LAK on r2SCAN geometries gives an O atom (bonded to 1 Ga and 3 Zn; 2.85 Å from the defect) at interstitial H (charge -1; as H on metal; nearest metals Zn at 1.6 Å, In at 2.5 Å, Zn at 2.7 Å, Zn at 3.0 Å and In at 3.1 Å) in amorphous InGaZnO4 with a low mass density of 4.75 g cm⁻³ (remark: such values missed their lab check; a learned potential made the glass; usually not the lowest form at this charge; includes a lasting rearrangement of the glass) a ¹⁷O C_Q of -1.15 MHz.